First-principles data

Crystal & Symmetry & Case & Method & Density of states within about 0.4 eV of the Fermi level [states/eV per atom] \\
\hline
r-TiAl2 & - & - & DFT (PBEsol) & 0.455 \\
Y3Au4 & R-3 & - & DFT (PBEsol) & 0.610 \\
ScNi6C2S2 & Pm & - & DFT (PBEsol) & 0.548 \\
Zr3W2Si3 & P6_3/mcm & - & DFT (PBEsol) & 0.537 \\
Ta3Nb2C5 & C2/m & neutral Ta-on-Nb antisite, 30-atom cell & revTPSS & 0.324 \\
SnGe6Si3 & R3m & neutral Sn-on-Ge antisite (site 6 of 6), 30-atom cell & r2SCAN meta-GGA & 0.046 \\
ScGeSbTe4 & R3m & substitutional Hg impurity at the Sb site, 1 in every 4 substituted & RPBE & 0.150 \\
RuCuAl & Fmmm & - & AM05 & 0.562 \\